First-principles data

Compound  Case  Method  B(central)–O(leaving) Wiberg index  net atomic charge of the boron centre from intrinsic atomic orbitals [e]  IAO partial charge of the leaving oxygen atom [e]
first intermediate in the aqueous cleavage of the B-O bond of B(OH)2-OSi(OH)3 (a cluster model of borosilicate glass) by acid hydrolysis with H3O⁺  2 further explicit waters, etchant at 1 mol/L, associative path; at this point: adduct  ωB97M-V/SMD//B3LYP-D4  0.84  0.93  -0.89
the second intermediate in the aqueous cleavage of the B-O bond of B(OH)2-OSi(OH)3 (a cluster model of borosilicate glass) by H3PO4  4 further explicit waters, etchant at 1 mol/L, associative path; at this point: adduct  ωB97M-V/SMD//B3LYP-D4  0.54  0.90  -0.78
second intermediate in the aqueous cleavage of the B-O bond of B(OH)F-OSi(OH)3 (a cluster model of borosilicate glass) by water (helped by NH3)  3 further explicit waters, etchant at 1 mol/L, associative path; at this point: adduct  ωB97M-V/SMD//B3LYP-D4  0.78  0.94  -0.91